DFT results

We ran r²SCAN+rVV10 with HSE06 band edges on TlCl (110) covered by AgInSe2 (101) (remark: this method missed its lab check) and found that its conduction offset (film less substrate) is -0.35 eV.
We ran r²SCAN+rVV10 with HSE06 band edges on PbSe (111) covered by WSe2 (0001) (remark: this method missed its lab check) and found that its conduction offset (film less substrate) is 0.24 eV.